Simulation summary

crystal  symmetry  system  theory  remark  result
ordered Hf0.5Zr0.5S0.75Se1.25  No. 1  phosphorus at the selenium position (site 4 of 5), 1 in 10  r2SCAN+D3(BJ)  -  lattice constant a 3.700 Å; lattice constant b 6.444 Å; lattice constant c 12.58 Å; mean distance from the doped site to its 3 nearest neighbours 2.550 Å; change in volume per atom -1.787 %
perovskite LaNiO3  No. 167  -  r2SCAN+rVV10  -  density of states within about 0.4 eV of the Fermi level 0.270 states/eV per atom
Ti3Ru2(110) slab  No. 123  8.6 Å film  HSE12  -  work function 4.40 eV
γ-GaSe  R3m  Pb substituting for Ga (site 2 of 2), 1 in 14  PET-OMat-S+D3(BJ) (machine-learned potential)  -  substitution energy 1.35 eV
MgGe2O3  No. 12  -  PBEsol  -  mean electron mass 0.79 m_e
UPt3  P63/mmc  (0001) surface, 9.9 Å film  PBEsol  -  net moment 0.36 μB/atom
ordered MoAs1.5P0.5  No. 1  -  PBEsol  -  volume 16.1 Å³/atom
KTl2TaSe4  I-42m  neutral Se vacancy, 32-atom cell, from the pure elements  HSE06  doubtful: it includes the strain energy of another functional's geometry  defect formation energy 4.00 eV
Cs2ZrCl6(111) slab  No. 225  12.0 Å film  TPSS  -  ionization energy 6.93 eV
Ag5Sn  No. 65  -  PBEsol  -  density of states within about 0.2 eV of the Fermi level 0.282 states/eV per atom
BaAg2GaGe  -  (100)-oriented film, about 9 Å thick (on the ordered crystal's own axes), with Au for the outermost Ag  mTASK  -  work function 2.97 eV
Ta5Ru3(110) slab  No. 123  11.2 Å film  HISS  -  density of states within about 0.2 eV of the Fermi level 0.469 states/eV per atom